First-principles data

Crystal  System  Method  Remark  Result
CoGe (100) (C2/m) deposited on MgWO4 (110) (P2/c)  -  r2SCAN+rVV10  this method failed a lab check: work of separation  ideal work of separation 0.94 J/m2
ZrB12 on AlN(10-10)  -  DFT (r2SCAN)  -  interfacial energy per unit area (γ_int) 2.50 J/m2
PdCoO2 (01-12) (R-3m) deposited on CrSi2 (10-10) (P6222)  -  r2SCAN+rVV10  -  minimum distance across the interface d_min 1.75 Å
Mo in place of Ti at the interface of C49-TiSi2(010) on Si(001)  1.69×10¹⁴ per cm²  DFT (r2SCAN)  the contact is strongly strained; an idealized interface; this method failed its lab check  E_interface − E_bulk(C49-TiSi2) of the dopant -0.85 eV